First-principles data

Calculations on a LiAgO2(110) slab (space group Cmme, orthorhombic) with r2SCAN+rVV10 yield an E_surf of 0.58 J/m².
When LaPt (Cmcm) is measured, the formation enthalpy is -199 kJ/mol (298 K, high temperature calorimetry). Calculations on LaPt (space group Cmcm, orthorhombic) with GGA-PBE yield a ΔHf of -1.17 eV per atom.
With r²SCAN, we obtain for Zr3Pt2P4 (space group P-3m1, trigonal) a ΔHf of -1.15 eV per atom.
Calculations on the (10-10) surface of LaNiCu4 (space group P-6m2) with RPBE yield a DFT-RPBE energy of side-by-side CH4 dissociation products of 0.06 eV.
Calculations on Si: the Si(001) surface with 2 N and 2 H added, structure 6a4e05 with PBEsol yield an E − E_initial of -0.49 eV.
Calculations on Lu2CI2 (space group R-3m, rhombohedral) with optB86b-vdW yield a sliding barrier ΔE_slide of 1.02 meV/Å^2.
As measured, GeSe (Pnma) has a formation enthalpy of -50.3 kJ/mol (298.15 K, fluorine combustion calorimetry). Calculations on orthorhombic GeSe with vdW-DF3-opt2 yield a ΔHf of -0.25 eV per atom.
With r2SCAN+rVV10, we obtain for LiTiPtAl (space group F-43m) a calculated density of 8.12 g/cm³, an energy relative to competing phases of -142 meV atom⁻¹ and an E_coh of 5.01 eV per atom.
With r²SCAN, we obtain for Rh3PbB (space group Pm-3m, cubic) a volume of 14.4 Å3/atom.
With r²SCAN, we obtain for Li2SrO2 (space group P-3m1, trigonal) a volume of 11.9 Å3/atom.
With r²SCAN, we obtain for dolomite-type BaTi(BO3)2 (space group R-3, rhombohedral) a calculated density of 4.18 g/cm³, an energy relative to competing phases of -15 meV atom⁻¹ and an E_coh of 6.64 eV per atom.
Calculations on the cation-first junction between AlSb and underlying AlGa3Sb4 held at +0% strain with LDA (remark: positive if it keeps its carrier in the second material) yield a valence band offset (VBO) of 0.271 eV and a conduction band discontinuity of 0.709 eV.
With PBEsol, we obtain for HfO2: monoclinic HfO2 with 1 N and 1 H added, structure 5d5b3f an E − E_initial of -0.29 eV.
With GGA-PBE, we obtain for a rock-salt ZrAs(100) slab a WF of 3.82 eV.
With optB86b-vdW, we obtain for CuCdI3 (space group R-3m, rhombohedral) a ΔHf of -0.39 eV per atom.
With r2SCAN+rVV10, we obtain for CuZrTe2 (space group P3m1, trigonal) a volume of 25.3 Å3/atom.